Simulation summary

We ran SevenNet-0 (machine-learned potential) on FeNiPt5 [Imm2] and found that its enthalpy of formation is 0.0 eV per atom.

We ran r²SCAN on Y3PS2 [C2/m] and found that its enthalpy of formation is -2.2 eV per atom.

We ran r2SCAN+rVV10 on Zn$_{2}$SiGeP$_{3}$Sb [P1] and found that its enthalpy of formation is -0.2 eV per atom.

We ran PBEsol on NiSr$_{2}$Si$_{3}$ [P$\bar{6}$2m] and found that its enthalpy of formation is -0.5 eV per atom.